Relaxed structures from a DFT study of Ba on Ga's site in GaAlSb2 (P-4m2)

They can include metastable forms and reference structures, such as a clean host or a free molecule. Learned potentials proposed many of the starting structures, and made any amorphous part.

A periodic cell (Al12BaGa11Sb24, charge -1), relaxed in HSE06 with forces of up to 0.13 eV/Å left:
48
Lattice="-4.3383 -8.6766 -6.1288 4.3383 -8.6766 6.1288 -8.6766 4.3383 6.1288" pbc="T T T"
Al -6.398 -6.457 -3.128
Sb -6.503 -8.602 -1.557
Sb -2.144 -8.619 -1.614
Sb -6.415 -4.295 -1.569
Sb -2.096 -13.021 -1.469
Sb -2.164 -4.254 -1.541
Ga -4.292 -8.6 -0.078
Ga -8.577 -4.244 -0.069
Ga -4.349 -12.973 -0.041
Ga -8.665 -8.617 -0.008
Ga -4.303 -4.282 0.015
Ga 0.01 -13.28 0.072
Sb -4.29 -10.753 1.426
Sb -0.047 -6.736 1.443
Sb 0.065 -15.477 1.465
Sb -0.031 -11.018 1.451
Sb -4.344 -6.465 1.504
Sb -8.681 -6.42 1.483
Sb -8.67 -2.099 1.507
Sb -4.352 -2.084 1.5
Sb -0.034 -3.332 2.338
Al -2.166 -10.797 3.037
Al 2.043 -10.743 3.049
Al -6.433 -10.649 2.953
Al 2.077 -6.4 2.992
Al -10.862 -2.084 3.021
Al -10.796 -6.521 3.109
Al -6.52 -6.416 3.06
Al -2.176 -6.45 3.055
Al -2.255 -2.154 3.134
Al -6.517 -2.048 3.062
Sb -6.285 -12.754 4.45
Sb 1.985 -8.541 4.464
Sb -6.551 -8.583 4.61
Sb -2.254 -8.621 4.577
Sb -6.495 -4.248 4.588
Sb -6.498 0.156 4.58
Sb -2.29 -4.329 4.685
Ba -8.614 3.121 6.05
Ga -4.387 -8.591 6.142
Ga -0.072 -8.607 6.052
Ga -8.683 -4.537 6.055
Ga -8.689 -0.25 6.1
Ga -4.405 -4.325 6.242
Sb 0.062 -6.472 7.609
Sb -4.363 -2.088 7.667
Sb -4.364 -6.472 7.767
Al -2.059 -6.302 9.154

A periodic cell (Al12BaGa11Sb24, charge +1), relaxed in DD-RSH-CAM:
48
Lattice="-4.3383 -8.6766 -6.1288 4.3383 -8.6766 6.1288 -8.6766 4.3383 6.1288" pbc="T T T"
Ba -4.265 -8.632 -4.887
Al -6.626 -6.37 -3.037
Sb -6.447 -8.669 -1.651
Sb -2.208 -8.679 -1.676
Sb -2.192 -13.116 -1.527
Sb -6.57 -4.258 -1.468
Sb -2.148 -4.237 -1.49
Ga -4.319 -8.688 -0.061
Ga -8.814 -4.317 -0.079
Ga -4.343 -4.329 -0.012
Sb -8.682 -6.518 1.431
Sb -4.347 -2.135 1.444
Sb -4.338 -10.839 1.475
Sb 0.002 -10.83 1.503
Sb 0.012 -6.578 1.509
Sb -4.331 -6.515 1.458
Sb -8.706 -2.154 1.468
Sb -0.014 -3.029 1.904
Sb 0 -14.242 1.965
Al -6.499 -10.919 3.011
Al -2.188 -10.842 3.025
Al -6.511 -6.499 2.966
Al -2.187 -6.511 3.021
Al -6.512 -2.183 2.968
Al 2.17 -10.76 3.071
Al -10.76 -6.651 3.075
Al -2.281 -2.28 3.085
Al -10.752 -2.014 3.116
Sb -6.425 -8.683 4.452
Sb -2.172 -8.674 4.546
Sb -6.502 -4.343 4.514
Sb -6.422 0.001 4.452
Sb -6.676 -13.001 4.6
Sb -2.24 -4.408 4.641
Sb 2.348 -8.686 4.673
Ga -8.612 -8.596 5.873
Ga -8.581 -0.145 5.917
Ga 0.062 -8.663 5.972
Ga -8.677 -4.356 6.013
Ga -4.332 -8.658 6.083
Ga -0.03 -4.344 6.122
Ga -4.311 -0.031 6.051
Ga -4.406 -4.374 6.156
Sb -0.028 -6.538 7.593
Sb -4.34 -2.17 7.616
Sb -4.361 -6.541 7.658
Al -2.17 -6.425 9.162
Al -6.486 -2.273 9.185

A periodic cell (Al12BaGa11Sb24, net moment 1 μB), relaxed in DD-RSH-CAM:
48
Lattice="-4.3383 -8.6766 -6.1288 4.3383 -8.6766 6.1288 -8.6766 4.3383 6.1288" pbc="T T T"
Ba -4.26 -8.621 -5.027
Al -6.64 -6.416 -3.024
Sb -6.484 -8.676 -1.615
Sb -2.183 -8.671 -1.643
Sb -2.151 -13.116 -1.53
Sb -6.576 -4.271 -1.49
Sb -2.138 -4.237 -1.483
Ga -4.321 -8.681 -0.065
Ga -8.798 -4.305 -0.077
Ga -4.35 -4.338 -0.022
Sb 0.002 -10.821 1.421
Sb 0.01 -6.55 1.439
Sb -8.679 -6.508 1.439
Sb -4.351 -2.136 1.44
Sb -4.324 -10.843 1.455
Sb -4.334 -6.517 1.471
Sb -8.702 -2.148 1.472
Sb 0.004 -2.998 2.047
Sb 0.007 -14.26 2.11
Al -6.484 -10.901 2.99
Al -2.156 -10.854 2.99
Al 2.124 -10.793 3.038
Al -6.512 -6.51 2.985
Al -2.158 -6.507 2.997
Al -6.509 -2.17 2.98
Al -10.726 -6.615 3.119
Al -2.296 -2.255 3.104
Al -10.731 -2.04 3.146
Sb -6.627 -13.008 4.54
Sb -6.462 -8.699 4.476
Sb -2.173 -8.682 4.516
Sb -6.498 -4.341 4.508
Sb -6.458 0.016 4.477
Sb 2.311 -8.693 4.602
Sb -2.252 -4.407 4.629
Ga -8.621 -8.665 5.978
Ga 0.056 -8.676 5.953
Ga -8.665 -4.339 6.03
Ga -8.601 -0.043 6.003
Ga -4.335 -8.661 6.064
Ga -0.015 -4.343 6.085
Ga -4.342 -0.031 6.072
Ga -4.405 -4.389 6.158
Sb -0.015 -6.542 7.562
Sb -4.349 -2.179 7.621
Sb -4.373 -6.556 7.661
Al -2.153 -6.452 9.132
Al -6.525 -2.253 9.157

A periodic cell (Al12BaGa11Sb24, charge -1), relaxed in DD-RSH-CAM with forces of up to 0.15 eV/Å left:
48
Lattice="-4.3383 -8.6766 -6.1288 4.3383 -8.6766 6.1288 -8.6766 4.3383 6.1288" pbc="T T T"
Al -6.388 -6.456 -3.136
Sb -6.504 -8.596 -1.565
Sb -2.141 -8.611 -1.625
Sb -6.415 -4.296 -1.576
Sb -2.163 -4.248 -1.55
Sb -2.094 -13.016 -1.473
Ga -4.29 -8.599 -0.082
Ga -8.583 -4.244 -0.071
Ga -8.665 -8.619 -0.009
Ga -4.3 -4.283 0.016
Ga 0.011 -13.302 0.077
Sb -4.29 -10.753 1.43
Sb -0.047 -6.742 1.45
Sb 0.066 -15.52 1.453
Sb -0.031 -11.031 1.454
Sb -4.345 -6.468 1.512
Sb -8.683 -6.419 1.486
Sb -8.673 -2.101 1.514
Sb -4.354 -2.082 1.505
Sb -0.035 -3.338 2.345
Al -2.165 -10.797 3.036
Al -6.435 -10.644 2.954
Al 2.079 -6.397 2.994
Al -10.871 -2.078 3.013
Al 2.041 -10.734 3.053
Al -10.798 -6.515 3.105
Al -6.522 -6.412 3.06
Al -2.175 -6.447 3.056
Al -2.255 -2.146 3.13
Al -6.519 -2.039 3.063
Sb -6.309 -12.745 4.46
Sb 2.011 -8.533 4.474
Sb -6.556 -8.578 4.607
Sb -2.255 -8.62 4.571
Sb -6.492 -4.241 4.581
Sb -6.498 0.168 4.573
Sb -2.292 -4.325 4.679
Ga -0.066 -8.607 6.049
Ga -4.389 -8.591 6.144
Ga -8.682 -4.546 6.052
Ga -0.011 -4.298 6.087
Ga -8.687 -0.255 6.096
Ba -8.611 3.106 6.054
Ga -4.407 -4.329 6.247
Sb 0.066 -6.473 7.617
Sb -4.363 -2.089 7.675
Sb -4.364 -6.475 7.781
Al -2.059 -6.29 9.158

A periodic cell (Al12BaGa11Sb24, charge -1), relaxed in HSE06 with forces of up to 0.12 eV/Å left:
48
Lattice="-4.3383 -8.6766 -6.1288 4.3383 -8.6766 6.1288 -8.6766 4.3383 6.1288" pbc="T T T"
Al -2.217 -10.934 -3.055
Al -6.583 -6.5 -2.99
Al -2.113 -6.458 -2.963
Sb -2.207 -13.15 -1.567
Sb -2.16 -8.707 -1.578
Sb -6.507 -8.724 -1.544
Sb -6.542 -4.335 -1.431
Sb -2.062 -4.294 -1.433
Ga -0.058 -12.802 -0.053
Ba -0.022 -16.217 -0.01
Ga -4.318 -8.663 -0.041
Ga -4.307 -4.347 0
Ga -8.683 -4.358 0.058
Sb -0.034 -10.647 1.415
Sb -4.296 -10.849 1.452
Sb -8.712 -6.562 1.547
Sb -4.353 -6.527 1.531
Sb -0.035 -6.346 1.475
Sb -8.705 -2.177 1.545
Sb -4.325 -2.186 1.528
Sb 0.038 -1.915 1.51
Sb -0.005 -14.005 2.343
Al -6.421 -10.989 3.006
Al -2.157 -10.91 3.041
Al 2.073 -6.665 3.013
Al -2.104 -2.204 3.028
Al -6.534 -6.579 3.062
Al -2.176 -6.533 3.054
Al -6.5 -2.204 3.062
Sb -6.3 -13.189 4.441
Sb 1.996 -8.877 4.415
Sb -6.547 -8.789 4.565
Sb -2.249 -8.733 4.552
Sb -6.507 -4.383 4.574
Sb -2.19 -4.367 4.581
Sb -6.497 -0.043 4.615
Ga -0.049 -8.786 6.007
Ga -4.387 -8.712 6.106
Ga -4.344 -4.375 6.129
Ga -0.019 -4.389 6.114
Ga -8.687 -4.141 6.074
Ga -4.329 -0.055 6.146
Ga -8.613 0.25 6.215
Sb 0.056 -6.625 7.538
Sb -4.333 -6.563 7.631
Sb -4.345 -2.232 7.69
Al -6.576 -6.654 9.067
Al -2.082 -6.64 9.098

A periodic cell (Al12BaGa11Sb24, charge -1), relaxed in DD-RSH-CAM with forces of up to 0.12 eV/Å left:
48
Lattice="-4.3383 -8.6766 -6.1288 4.3383 -8.6766 6.1288 -8.6766 4.3383 6.1288" pbc="T T T"
Al -2.228 -10.939 -3.063
Al -6.577 -6.507 -2.997
Al -2.122 -6.47 -2.97
Sb -2.208 -13.158 -1.577
Sb -6.507 -8.729 -1.552
Sb -2.161 -8.717 -1.584
Sb -6.55 -4.341 -1.437
Sb -2.059 -4.306 -1.435
Ga -0.059 -12.774 -0.058
Ba -0.023 -16.156 -0.031
Ga -4.32 -8.663 -0.038
Ga -4.311 -4.344 -0.001
Ga -8.697 -4.362 0.058
Sb -0.033 -10.624 1.427
Sb -4.298 -10.851 1.463
Sb -4.355 -6.526 1.538
Sb -0.031 -6.325 1.487
Sb -4.326 -2.184 1.538
Sb 0.04 -1.859 1.494
Sb -8.715 -6.564 1.556
Sb -8.707 -2.179 1.551
Sb -0.006 -13.981 2.354
Al -6.424 -11.007 3.013
Al -2.156 -10.914 3.043
Al 2.074 -6.688 3.022
Al -2.095 -2.201 3.017
Al -6.536 -6.587 3.062
Al -2.176 -6.535 3.053
Al -6.502 -2.213 3.062
Sb 2.031 -8.901 4.432
Sb -6.333 -13.211 4.452
Sb -2.246 -8.735 4.544
Sb -6.548 -8.799 4.557
Sb -6.507 -4.391 4.568
Sb -2.188 -4.364 4.569
Sb -6.498 -0.053 4.611
Ga -0.041 -8.79 6.003
Ga -4.386 -8.713 6.105
Ga -4.341 -4.373 6.129
Ga -0.019 -4.388 6.113
Ga -8.686 -4.117 6.07
Ga -4.329 -0.057 6.147
Ga -8.608 0.28 6.221
Sb 0.061 -6.628 7.539
Sb -4.33 -6.564 7.637
Sb -4.346 -2.233 7.702
Al -6.574 -6.669 9.065
Al -2.078 -6.653 9.094
